Computed values

C15 ZrMo2 [Fd-3m]; r²SCAN; r.m.s. velocity on the Fermi surface: 6.00 10⁵ m/s
Mg2AsI6Br [P-1]; HSE; calculated energy band gap: 3.31 eV
CsRb2TlNd4Te8 [No. 12]; r²SCAN+rVV10; ρ_calc: 5.63 g cm⁻³; decomposition energy (negative if stable): 9 meV per atom
(NO)(PF6) [R3m]; HSE; calculated energy band gap: 4.07 eV
ZrPd2Pt [No. 123], spin-orbit: if heavy; the bands' velocities (r²SCAN, with PBEsol's spin-orbit correction); r²SCAN intraband plasma frequency with spin-orbit coupling correction, if any: 2.55 eV
Sr3Cr2O5 [No. 71], temperature: 300; Boltzmann equation in the hybrid HSE06; average frequency-normalised phonon broadening at 300 K at the HSE06 level: 1.9 %; relative weight of the Wigner coherence term in κ_lat at 300 K (BTE with the HSE06 hybrid functional): 4.84 %
(30-1)-oriented LiCo3Ni4Si14 surface [No. 12], nonmagnetic calculation; r²SCAN; work function: 4.47 eV
CrAlP [I4mm]; r²SCAN+rVV10; formation energy: -0.33 eV/atom
B1 radium selenide; r²SCAN; calculated energy band gap: 2.61 eV
(10-17)-oriented Re2B3 surface [No. 166]; r²SCAN+rVV10; work function: 5.27 eV
(11-23)-oriented FeCoSi2 surface [No. 146]; r²SCAN; γ_surf: 2.34 J/m²
BaThO3 (barium thorate) [No. 221]; r²SCAN; G: 54 GPa; Young's modulus: 140 GPa
LuAgV2Te4 [No. 11], temperature: 300; Boltzmann equation in r²SCAN (remark: without scattering by spins); average lattice thermal conductivity at 300 K from the Boltzmann transport equation with r2SCAN: 0.85 W/mK; lattice contribution to the thermal conductivity along the least conducting axis at 300 K, calculated by solving the BTE with the r²SCAN functional: 0.57 W/mK; anisotropy factor κ_lat(max)/κ_lat(min) at T = 300 K from the BTE with the r2SCAN meta-GGA: 1.90
ZnBeS2 [P-4m2]; DD-RSH-CAM with spin-orbit coupling; calculated energy band gap: 4.69 eV
Al2PN [No. 122]; r²SCAN; magnetic moment: 0.00 μB/atom
(310)-oriented ordered Ta0.2Nb0.8C surface [No. 87]; r²SCAN; γ_surf: 1.60 J/m²